{"compound": "PbGe2Te3", "space_group": "Cm, #8", "system": "+2% equibiaxial strain in (001), other strain components zero", "method": "r2SCAN", "remark": "doubtful", "direction-averaged optical dielectric constant": 19.80, "long-wavelength refractive index n_∞ averaged over polarisation directions": 4.449}
{"compound": "KZn2InSe4", "space_group": "I222", "method": "GW (G₀W₀@HSE06)", "computed energy gap [eV]": 3.07}
{"compound": "Sn6SiC", "space_group": "P3m1, #156", "system": "(0001) biaxial strain, ε = +1.5%", "method": "r2SCAN", "lowest zone-center optical phonon frequency (negative if imaginary) [cm-1]": 29.46}
{"compound": "beryllium copper scandium telluride Be2CuScTe4", "space_group": "I-42m, #121", "method": "r2SCAN", "average electron effective mass [mₑ]": 0.76}
{"compound": "manganese silver sulfide MnAg3S4", "space_group": "I-42m, #121", "method": "HSE06", "average DOS within approximately ±0.4 eV of the Fermi level [states/eV per atom]": 0.388, "spin polarization near the Fermi level [%]": 85.32, "largest on-site spin moment [μ_B]": 3.818}
{"compound": "Cd2AgCuBa2S5", "space_group": "Cm, #8", "system": "(001) biaxial strain, ε = +0.75%", "method": "r2SCAN", "remark": "without LO-TO splitting", "highest phonon wavenumber at q = 0 (without LO–TO splitting) [cm-1]": 303}
{"compound": "AuAlSe2", "space_group": "P42/m", "method": "r2SCAN", "Debye temperature Θ_D from the average sound velocity [K]": 125.0}
{"compound": "SnHg2Zn2Te5", "space_group": "R3m", "method": "HLE17", "direction-averaged hole mass m_h (harmonic mean) [mₑ]": 0.282}